Computed values

Y3Au3Ag3AlGa2 (Imm2)
functional: r²SCAN
average DOS within approximately ±0.4 eV of the Fermi level: 0.352 states/eV per atom
maximum zone-centre phonon frequency ω_max of the modelled cell: 225.2 1/cm

monoclinic SnPb₅Si₄Ge₂ (Cm)
functional: SCAN
average DOS within approximately ±0.4 eV of the Fermi level: 0.090 states/eV per atom

cubic Ni₃AuIn₈ (Pm3̄m)
functional: GGA-PBEsol
average DOS within approximately ±0.4 eV of the Fermi level: 0.431 states/eV per atom
maximum zone-centre phonon frequency ω_max of the modelled cell: 190.4 1/cm

orthorhombic Sr₄BiMoH₄ (Cmmm)
functional: GGA-PBEsol
average DOS within approximately ±0.4 eV of the Fermi level: 0.344 states/eV per atom
electron spin polarization in an energy window around E_F: -18.34 %
G_H: 17.31 GPa
Hill-averaged Young's modulus: 44.31 GPa
maximum zone-centre phonon frequency ω_max of the modelled cell: 981.0 1/cm
Hill-averaged Poisson ratio: 0.280

monoclinic Ta₆C₅ (C2/m)
functional: LDA
average DOS within approximately ±0.4 eV of the Fermi level: 0.324 states/eV per atom

tetragonal SrNiC (P4₂/mmc)
functional: v2-sregTM
average DOS within approximately ±0.4 eV of the Fermi level: 0.464 states/eV per atom

orthorhombic CrAu₂ (Fmmm)
functional: GGA-PBEsol
average DOS within approximately ±0.4 eV of the Fermi level: 0.547 states/eV per atom
highest spin moment of any atom: 3.297 μ_B

YRu2GeP (I4mm)
functional: vdW-DF
average DOS within approximately ±0.4 eV of the Fermi level: 0.416 states/eV per atom

triclinic silver(II) sulfate (P1̄)
functional: TM
average DOS within approximately ±0.4 eV of the Fermi level: 0.320 states/eV per atom

SrMnRhAs2 (F222)
functional: r²SCAN
average DOS within approximately ±0.4 eV of the Fermi level: 0.470 states/eV per atom
G_H: 27.54 GPa
Hill-averaged Young's modulus: 72.29 GPa
highest spin moment of any atom: 3.673 μ_B
Hill-averaged Poisson ratio: 0.313
v_L (polycrystal): 3.953 km/s

rhombohedral TiTa₃V₂N₆ (R32), lattice parameters set to TiTa₃Nb₂N₆ values
functional: GGA-PBEsol
average DOS within approximately ±0.4 eV of the Fermi level: 0.385 states/eV per atom

rhombohedral SrYAlGa₃ (R3m)
functional: HSE06
average DOS within approximately ±0.4 eV of the Fermi level: 0.404 states/eV per atom
G_H: 42.29 GPa
Hill-averaged Young's modulus: 103.3 GPa
maximum zone-centre phonon frequency ω_max of the modelled cell: 276.8 1/cm
E_mix (ref. SrYAl₄ and SrYGa₄, both F4̄3m): -9.304 meV atom⁻¹
Hill-averaged Poisson ratio: 0.222